Calculated properties

r2SCAN meta-GGA run on trigonal ScInN2 in P3m1, (0001) plane strained biaxially by -2% finished: total (electronic + ionic) dielectric constant = 12
SevenNet-0 (machine-learned potential) run on monoclinic Ni3Sn2Bi2 in Cm finished: compression modulus = 84 GPa
MACE-MPA-0 (machine-learned potential) run on trigonal LaGd3S6 in P3m1 finished: shear modulus (VRH average) = 17.58 GPa, Young's modulus E in the Hill approximation = 48.41 GPa, elastic tensor component C11 = 96.12 GPa, elastic tensor component C12 = 61.73 GPa, elastic tensor component C13 = 53.97 GPa, elastic tensor component C33 = 70.47 GPa
PBE+D3(BJ) run on trigonal vanadium diselenide in P-3m1 (remark: not the ground state) finished: magnetic moment per atom = 0.2 μB per atom
Stillinger-Weber (force field) run on tetragonal Cd2TeSe in P-4m2 finished: average volume per atom = 31 Å3/atom
GGA-PBEsol run on orthorhombic SiGe in Ama2, +1% strain applied along the [010] axis finished: length of lattice vector a = 3.921 angstrom, b = 11.21 angstrom, unit-cell parameter c = 7.838 angstrom, ρ = 3.881 g cm⁻³, average nearest-neighbor distance = 2.385 angstrom, shortest bond length from Si to its first coordination sphere = 2.370 angstrom
r2SCAN meta-GGA run on Mg3ZnO4 in Pm-3m finished: formation energy from the elements = -2.6 eV per atom
r2SCAN meta-GGA run on rhombohedral NbZrCN in R3m finished: formation energy from the elements = -1.3 eV per atom
PET-MAD-S 1.6 (machine-learned potential) run on tetragonal Al2AsN in P4/mmm finished: wavenumber of the lowest-lying optical phonon at the Brillouin zone centre (negative if imaginary) = -344.2 cm^-1
AM05 run on monoclinic In2GaAl3N6 in Cm finished: calculated band gap = 1.4 eV
GGA-PBE run on orthorhombic ZrMnSi in Pmc2_1 finished: length of lattice vector a = 3.700 angstrom, b = 7.650 angstrom, unit-cell parameter c = 6.609 angstrom
HSE06@PBE run on tetragonal Zr2HfO6 in I4/mmm, at 1.5 GPa finished: calculated band gap = 5.4 eV
GFN1-xTB (tight binding) run on orthorhombic In3P2As in C222 finished: shear modulus (VRH average) = 21.03 GPa, Young's modulus E in the Hill approximation = 56.73 GPa, VRH Poisson's ratio = 0.349, empirical Vickers hardness estimate = 3.176 GPa, polycrystalline longitudinal elastic wave velocity vl = 4.285 km/s, speed of sound (shear waves, polycrystal) = 2.066 km/s
RPBE run on vacancy-ordered double perovskite cesium hexachloroplumbate(IV), +0.75% strain applied along the [111] axis finished: electron effective mass = 0.68 m0
GGA-PBEsol run on cubic Ni2AgSn in Fm-3m (remark: without LO-TO splitting) finished: highest optical phonon frequency at Γ = 210 cm^-1
GGA-PBE run on tetragonal LaMnAl2 in P4/mmm (remark: doubtful: it includes the strain energy of another functional's geometry) finished: formation energy from the elements = -0.1 eV per atom
GGA-PBEsol run on orthorhombic AgGaOS in Pmm2 finished: mean density of states in a window of roughly ±0.2 eV centred on EF = 0.122 states/eV per atom
rev-vdW-DF2 run on trigonal AlB3N2P2 in P3m1 (remark: doubtful: the gap is so narrow that the bands may be crossed or inverted) finished: calculated smallest direct gap = 0.091 eV
DFT-LDA run on trigonal TaWCrP3 in P3m1 finished: mean density of states in a window of roughly ±0.2 eV centred on EF = 0.568 states/eV per atom
GGA-PBE run on orthorhombic Sn3Si2C3 in Amm2 finished: average volume per atom = 19 Å3/atom
r2SCAN meta-GGA run on alpha-PbO2-type magnesium hydride, relaxed from the Pbcn phase finished: formation energy from the elements = -0.3 eV per atom; vs experimental value: MgH2 (rutile, P42/mnm): formation enthalpy = -75.3 kJ/mol
WC run on trigonal tellurium, (0001) plane strained biaxially by +1% (remark: doubtful: the gap is so narrow that the bands may be inverted) finished: electron effective mass = 0.05 m0; vs experimental value: unstrained Te (P3121): electron mass = 0.08 m_e
EAM (force field) run on orthorhombic MoAg in Cmme (remark: without LO-TO splitting) finished: highest optical phonon frequency at Γ = 250 cm^-1
GGA-PBE run on orthorhombic NaRb3H4 in Pmmm, Pmm2 site ordering finished: average volume per atom = 24 Å3/atom